Simulation summary

HSE06 run on Si substituting for C close to the interface between SiO2 and 4H-SiC(1-100), 5.6 Å into the 4H-SiC from interface 2, at a site bonded to 4 Si (remark: one site in one model; shallow levels aren't counted) finished: thermodynamically stable charge state with E_F at the 4H-SiC valence band maximum = 1 e, stable charge state at the CBM of 4H-SiC = 0.00 e